r2SCAN predicts that Pt<sub>5</sub>PbP [P4/mmm, no. 123] ((110)-plane biaxial strain: +2.4%) has a (110) out-of-plane strain of -1.423 %.

HSE06 gives Y<sub>2</sub>NbVO<sub>8</sub> [I-4m2, no. 119] ((110)-plane biaxial strain: +1%) a (110) out-of-plane strain of -1.250 %.

r2SCAN gives rutile-type TaO<sub>2</sub> ((110)-plane biaxial strain: -2.4%) a (110) out-of-plane strain of 0.842 %.

r2SCAN predicts that Ta<sub>5</sub>Cr<sub>4</sub> [I4/mmm, no. 139] ((110)-plane biaxial strain: -3%) has a (110) out-of-plane strain of 3.382 %.

HSE06 gives chalcopyrite ZnSiAs2 [I-42d] (-3.6% biaxial strain in the (110) plane) a (110) out-of-plane strain of 2.428 %.

r2SCAN predicts that Mg<sub>4</sub>CuGa [I422, no. 97] ((110)-plane biaxial strain: +0.8%) has a (110) out-of-plane strain of -0.517 %.

r2SCAN predicts that α-WB [I41/amd] (+1% biaxial strain in the (110) plane) has a (110) out-of-plane strain of -0.577 %.

r2SCAN gives Ba<sub>2</sub>HfTaO<sub>6</sub> [P4/mmm, no. 123] ((110)-plane biaxial strain: +1%) a (110) out-of-plane strain of -0.587 %.

r2SCAN gives Mg<sub>3</sub>Y<sub>4</sub>Ag [P4/mmm, no. 123] ((110)-plane biaxial strain: -1.5%) a (110) out-of-plane strain of 0.789 %.

r2SCAN gives Pt<sub>4</sub>CuZn<sub>3</sub> [I4/mmm, no. 139] ((110)-plane biaxial strain: -1.5%) a (110) out-of-plane strain of 1.476 %.

PBEsol predicts that RhCo<sub>3</sub>Ag<sub>3</sub>Cu [P-4m2, no. 115] ((110)-plane biaxial strain: -0.75%) has a (110) out-of-plane strain of 0.739 %.

PBEsol gives Mn2Ga5 [P4/mbm] (+3.6% biaxial strain in the (110) plane) a (110) out-of-plane strain of -1.684 %.

r2SCAN gives sigma-Ta<sub>2</sub>Al [P4<sub>2</sub>/mnm, no. 136] ((110)-plane biaxial strain: +2.4%) a (110) out-of-plane strain of -1.630 %.

r2SCAN predicts that ThCuPO [P4/nmm, no. 129] ((110)-plane biaxial strain: +2%) has a (110) out-of-plane strain of -1.502 %.

HSE06 gives WO<sub>3</sub> [P-42<sub>1</sub>m, no. 113] ((110)-plane biaxial strain: +1%) a (110) out-of-plane strain of -0.869 %.

r2SCAN gives VPd<sub>7</sub> [I4/mmm, no. 139] ((110)-plane biaxial strain: +3%) a (110) out-of-plane strain of -2.166 %.